## tetragonal lithium cyanamide [I4/mmm, tetragonal]
r2SCAN results
shear modulus: 15 GPa
Young's modulus: 42 GPa

## rhombohedral Ga₃AsS₃ [R3m, rhombohedral]
r2SCAN results
shear modulus: 36 GPa
Young's modulus: 90 GPa

## monoclinic NH₄Cd₂F₅ [P2₁/m, monoclinic]
r2SCAN+rVV10 results
shear modulus: 23 GPa
Young's modulus: 63 GPa

## orthorhombic ordered Mg₀.₅Cd₀.₅BeS₂ [P222₁, orthorhombic]
r2SCAN results
shear modulus: 36 GPa
Young's modulus: 92 GPa

## triclinic Cs₄Cd₆S₉ [P1̄, triclinic]
r2SCAN results
shear modulus: 10 GPa
Young's modulus: 25 GPa

## skutterudite Sn₃Ir₂Se₃
r2SCAN+rVV10 results
shear modulus: 62 GPa
Young's modulus: 156 GPa

## monoclinic TlCuGaO₄ [P2₁/m, monoclinic]
r2SCAN results
shear modulus: 48 GPa
Young's modulus: 131 GPa

## orthorhombic TlLaO₃ [Pnma, orthorhombic]
PBEsol results
shear modulus: 35 GPa
Young's modulus: 95 GPa

## monoclinic Mg₃Mn₂O₆ [C2/m, monoclinic]
r2SCAN+U results
shear modulus: 89 GPa
Young's modulus: 216 GPa

## orthorhombic Cu₂HgO₄ [Pbcm, orthorhombic]
r2SCAN results
shear modulus: 33 GPa
Young's modulus: 88 GPa

## hexagonal boron nitride [P6̄m2, hexagonal]
r2SCAN results
shear modulus: 91 GPa
Young's modulus: 222 GPa
expt.: BN (cubic, F-43m): shear modulus 405 GPa (polycrystal, 298 K, binderless sintered, grain size 2-12 um); BN (phase not stated): Young's modulus 82.7 GPa (ceramic, 294 K, 0 to 5% porosity)

## trigonal Hf₂TaC₃ [P3̄m1, trigonal]
r2SCAN results
shear modulus: 217 GPa
Young's modulus: 516 GPa

## tetragonal Ca₅Si₃ [I4/mcm, tetragonal]
r2SCAN results
shear modulus: 31 GPa
Young's modulus: 76 GPa

## orthorhombic dibismuth trimolybdenum dodecaoxide [Pba2, orthorhombic]
r2SCAN results
shear modulus: 22 GPa
Young's modulus: 55 GPa

## orthorhombic LiNiCuZnSb₂ [I2₁2₁2₁, orthorhombic]
r2SCAN+rVV10 results
shear modulus: 37 GPa
Young's modulus: 98 GPa

## monoclinic Fe₄CoSb₂Te₂ [Cm, monoclinic]
r2SCAN results
shear modulus: 15 GPa
Young's modulus: 42 GPa

## hexagonal Ac₃MnSi₅ [P6̄2m, hexagonal]
r2SCAN results
shear modulus: 55 GPa
Young's modulus: 134 GPa

## orthorhombic Er₃Ru₂GaGe₂ [Cmcm, orthorhombic]
r2SCAN results
shear modulus: 55 GPa
Young's modulus: 142 GPa

## monoclinic KPbBiTeO₆ [P2, monoclinic]
r2SCAN results
shear modulus: 31 GPa
Young's modulus: 85 GPa

## tetragonal Ta₃Ru₈Sn₅ [P4/mmm, tetragonal]
r2SCAN results
shear modulus: 94 GPa
Young's modulus: 248 GPa

## hexagonal Hf₂TaC₂Te [P6₃/mmc, hexagonal]
r2SCAN results
shear modulus: 111 GPa
Young's modulus: 278 GPa

## orthorhombic KCuPtS₃ [Cmcm, orthorhombic]
r2SCAN results
shear modulus: 19 GPa
Young's modulus: 50 GPa

## InSeS [P21/c]
r2SCAN+rVV10 results
shear modulus: 18 GPa
Young's modulus: 47 GPa

## monoclinic NaBaB₅O₉ [P2₁/c, monoclinic]
r2SCAN results
shear modulus: 25 GPa
Young's modulus: 60 GPa